PET-OMat-S (machine-learned potential) run on ordered TiNb₀.₅Ta₁.₅N₃ (space group R3) finished: elastic constant C44 = 167.9 GPa, Poisson's ratio νH in the Hill approximation = 0.276, polycrystalline longitudinal elastic wave velocity vl = 6.801 km/s, aggregate shear-wave velocity VS = 3.782 km/s, Debye temperature from elastic constants = 569.4 K
DFT-PBEsol run on BaCdO₂ (space group P3₁21) finished: elastic constant C44 = 17.04 GPa, maximum zone-centre phonon frequency ω_max of the modelled cell = 538.3 cm^-1, Poisson's ratio νH in the Hill approximation = 0.393, polycrystalline longitudinal elastic wave velocity vl = 4.030 km/s, aggregate shear-wave velocity VS = 1.692 km/s, Debye temperature from elastic constants = 212.8 K
DFT (LDA) run on NiAlAs (space group F-43m) finished: elastic constant C44 = 56.88 GPa, Poisson's ratio νH in the Hill approximation = 0.352, polycrystalline longitudinal elastic wave velocity vl = 5.654 km/s, aggregate shear-wave velocity VS = 2.702 km/s, Debye temperature from elastic constants = 372.8 K
DFT (LDA) run on SrNiCl₆ (space group R3̄m) finished: elastic constant C44 = 27.49 GPa, Poisson's ratio νH in the Hill approximation = 0.312, polycrystalline longitudinal elastic wave velocity vl = 4.115 km/s, aggregate shear-wave velocity VS = 2.150 km/s, Debye temperature from elastic constants = 259.0 K
PET-OMat-S (machine-learned potential) run on LaGaSiN (space group P4/nmm) finished: elastic constant C44 = 31.77 GPa, Poisson's ratio νH in the Hill approximation = 0.371, polycrystalline longitudinal elastic wave velocity vl = 4.381 km/s, aggregate shear-wave velocity VS = 1.981 km/s, Debye temperature from elastic constants = 253.1 K
PET-OMAD-S (machine-learned potential) run on Zr4GaSnC2 (space group P-6m2) finished: elastic constant C44 = 82.45 GPa, Poisson's ratio νH in the Hill approximation = 0.236, polycrystalline longitudinal elastic wave velocity vl = 5.695 km/s, aggregate shear-wave velocity VS = 3.348 km/s, Debye temperature from elastic constants = 429.2 K
PET-OMAD-S (machine-learned potential) run on CaAg₂SeTe (space group P3m1) finished: elastic constant C44 = 15.63 GPa, Poisson's ratio νH in the Hill approximation = 0.347, polycrystalline longitudinal elastic wave velocity vl = 3.442 km/s, aggregate shear-wave velocity VS = 1.667 km/s, Debye temperature from elastic constants = 192.7 K
PET-OMat-S (machine-learned potential) run on In₆P₂AsSb₃ (space group P3m1) finished: elastic constant C44 = 16.92 GPa, Poisson's ratio νH in the Hill approximation = 0.294, estimated Vickers hardness (empirical correlation) = 3.019 GPa, polycrystalline longitudinal elastic wave velocity vl = 3.645 km/s, aggregate shear-wave velocity VS = 1.968 km/s, Debye temperature from elastic constants = 206.2 K
PET-OMat-S (machine-learned potential) run on Rb₃AuC₄N₄ (space group R3c) finished: elastic constant C44 = 3.96 GPa, Poisson's ratio νH in the Hill approximation = 0.394, polycrystalline longitudinal elastic wave velocity vl = 2.579 km/s, aggregate shear-wave velocity VS = 1.079 km/s, Debye temperature from elastic constants = 127.5 K
MACE-MPA-0 (machine-learned potential) run on YScIn₂N₄ (space group R3̄m) finished: elastic constant C44 = 64.93 GPa, Poisson's ratio νH in the Hill approximation = 0.265, polycrystalline longitudinal elastic wave velocity vl = 5.953 km/s, aggregate shear-wave velocity VS = 3.366 km/s, Debye temperature from elastic constants = 473.3 K
PET-OMat-S (machine-learned potential) run on Rb₂SBr₄ (space group I4/mmm) finished: elastic constant C44 = 3.97 GPa, Poisson's ratio νH in the Hill approximation = 0.274, polycrystalline longitudinal elastic wave velocity vl = 2.169 km/s, aggregate shear-wave velocity VS = 1.210 km/s, Debye temperature from elastic constants = 117.1 K
PET-OMat-S (machine-learned potential) run on MgCd₅Se₂Te₄ (space group P3m1) finished: elastic constant C44 = 11.65 GPa, Poisson's ratio νH in the Hill approximation = 0.340, polycrystalline longitudinal elastic wave velocity vl = 3.262 km/s, aggregate shear-wave velocity VS = 1.608 km/s, Debye temperature from elastic constants = 166.2 K
MACE-MPA-0 (machine-learned potential) run on Na2HfSO6 (space group R-3) finished: elastic constant C44 = 84.47 GPa, Poisson's ratio νH in the Hill approximation = 0.288, polycrystalline longitudinal elastic wave velocity vl = 7.163 km/s, aggregate shear-wave velocity VS = 3.910 km/s, Debye temperature from elastic constants = 593.5 K
SevenNet-l3i5 (machine-learned potential) run on ordered ZnSn₀.₅Ge₀.₅As₂ (space group I4̄) finished: elastic constant C44 = 25.03 GPa, Poisson's ratio νH in the Hill approximation = 0.338, polycrystalline longitudinal elastic wave velocity vl = 3.974 km/s, aggregate shear-wave velocity VS = 1.967 km/s, Debye temperature from elastic constants = 224.8 K
PET-OMat-S (machine-learned potential) run on NaCaSeCl (space group R3m) finished: elastic constant C44 = 7.32 GPa, Poisson's ratio νH in the Hill approximation = 0.301, polycrystalline longitudinal elastic wave velocity vl = 3.783 km/s, aggregate shear-wave velocity VS = 2.019 km/s, Debye temperature from elastic constants = 226.0 K
SevenNet-0 (machine-learned potential) run on Sc₃RuGa₃Ge₂ (space group P6̄2m) finished: elastic constant C44 = 35.32 GPa, Poisson's ratio νH in the Hill approximation = 0.373, polycrystalline longitudinal elastic wave velocity vl = 4.608 km/s, aggregate shear-wave velocity VS = 2.072 km/s, Debye temperature from elastic constants = 268.9 K
PET-OMat-S (machine-learned potential) run on Mg₆AuZn (space group I4/mmm) finished: elastic constant C44 = 35.69 GPa, Poisson's ratio νH in the Hill approximation = 0.294, polycrystalline longitudinal elastic wave velocity vl = 4.111 km/s, aggregate shear-wave velocity VS = 2.222 km/s, Debye temperature from elastic constants = 270.3 K
DFT-HSE06 run on ordered Mg₀.₅Zn₀.₅Lu (space group Fm3̄m) finished: elastic constant C44 = 52.99 GPa, Poisson's ratio νH in the Hill approximation = 0.235, polycrystalline longitudinal elastic wave velocity vl = 3.603 km/s, aggregate shear-wave velocity VS = 2.121 km/s, Debye temperature from elastic constants = 243.6 K
DFT-PBEsol run on LaNiSb (space group F4̄3m) finished: elastic constant C44 = 25.43 GPa, Poisson's ratio νH in the Hill approximation = 0.299, polycrystalline longitudinal elastic wave velocity vl = 4.341 km/s, aggregate shear-wave velocity VS = 2.326 km/s, Debye temperature from elastic constants = 271.4 K
PET-MAD-S 1.6 (machine-learned potential) run on ordered Zn₂NBr₀.₅I₀.₅ (space group R3̄m) finished: elastic constant C44 = 9.38 GPa, Poisson's ratio νH in the Hill approximation = 0.383
PET-OMat-S (machine-learned potential) run on RuCoNiAl3 (space group P3m1) finished: elastic constant C44 = 74.69 GPa, Poisson's ratio νH in the Hill approximation = 0.289, polycrystalline longitudinal elastic wave velocity vl = 6.648 km/s, aggregate shear-wave velocity VS = 3.621 km/s, Debye temperature from elastic constants = 519.5 K
PET-OMat-S (machine-learned potential) run on ordered SrZnGe₀.₅Sn₀.₅ (space group P6̄m2) finished: elastic constant C44 = 28.08 GPa, Poisson's ratio νH in the Hill approximation = 0.206, polycrystalline longitudinal elastic wave velocity vl = 3.865 km/s, aggregate shear-wave velocity VS = 2.353 km/s, Debye temperature from elastic constants = 258.0 K
PET-OMat-S (machine-learned potential) run on La2AlGaO6 (space group R-3) (remark: doubtful: the cell is unstable against strain in DFT) finished: elastic constant C44 = 90.61 GPa, Poisson's ratio νH in the Hill approximation = 0.265, polycrystalline longitudinal elastic wave velocity vl = 6.670 km/s, aggregate shear-wave velocity VS = 3.774 km/s, Debye temperature from elastic constants = 551.1 K
SevenNet-0 (machine-learned potential) run on VIrRh (space group P6₃/mmc) finished: elastic constant C44 = 28.27 GPa, Poisson's ratio νH in the Hill approximation = 0.423, polycrystalline longitudinal elastic wave velocity vl = 4.803 km/s, aggregate shear-wave velocity VS = 1.758 km/s, Debye temperature from elastic constants = 246.5 K
PET-OMat-S (machine-learned potential) run on NiHfN₂ (space group I4₁/amd) (remark: not the ground state) finished: elastic constant C44 = 54.33 GPa, Poisson's ratio νH in the Hill approximation = 0.325, polycrystalline longitudinal elastic wave velocity vl = 4.872 km/s, aggregate shear-wave velocity VS = 2.480 km/s, Debye temperature from elastic constants = 377.1 K
MACE-MPA-0+D3(BJ) (machine-learned potential) run on CdHfN2 (space group I-42d) finished: elastic constant C44 = 59.44 GPa, Poisson's ratio νH in the Hill approximation = 0.354, polycrystalline longitudinal elastic wave velocity vl = 4.612 km/s, aggregate shear-wave velocity VS = 2.194 km/s, Debye temperature from elastic constants = 295.1 K
PET-MAD-S 1.6 (machine-learned potential) run on CaLa2GeN (space group P4/mmm) finished: elastic constant C44 = 47.10 GPa, Poisson's ratio νH in the Hill approximation = 0.256, polycrystalline longitudinal elastic wave velocity vl = 4.865 km/s, aggregate shear-wave velocity VS = 2.787 km/s, Debye temperature from elastic constants = 319.2 K
DFT-PBEsol run on ZnNi2Sb (space group Fm-3m) finished: elastic constant C44 = 47.19 GPa, Poisson's ratio νH in the Hill approximation = 0.407, polycrystalline longitudinal elastic wave velocity vl = 4.499 km/s, aggregate shear-wave velocity VS = 1.781 km/s, Debye temperature from elastic constants = 252.4 K
DFT-PBEsol run on ordered RbGaSi₀.₅Ge₀.₅ (space group P6̄m2) finished: elastic constant C44 = 12.88 GPa, Poisson's ratio νH in the Hill approximation = 0.208, polycrystalline longitudinal elastic wave velocity vl = 4.058 km/s, aggregate shear-wave velocity VS = 2.463 km/s, Debye temperature from elastic constants = 264.1 K
PET-MAD-S 1.6 (machine-learned potential) run on Li₃LuAs₂ (space group P3̄m1) finished: elastic constant C44 = 49.72 GPa, Poisson's ratio νH in the Hill approximation = 0.185, polycrystalline longitudinal elastic wave velocity vl = 4.583 km/s, aggregate shear-wave velocity VS = 2.848 km/s, Debye temperature from elastic constants = 365.7 K
DFT-HSE06 run on Ag₂SbAlS₄ (space group I4̄) finished: elastic constant C44 = -134.1 GPa
DFT-PBEsol run on Sc3Pd2Cu (space group P4/mmm) finished: elastic constant C44 = 50.26 GPa, orientationally averaged unscreened plasma frequency = 5.334 eV, Drude plasma frequency for light polarized in the basal plane = 5.752 eV, free-carrier plasma energy in the c direction = 4.380 eV, ρ0λ averaged over transport directions = 9.556 10⁻¹⁶ Ω m², ρλ figure of merit for basal-plane transport = 8.373 10⁻¹⁶ Ω m²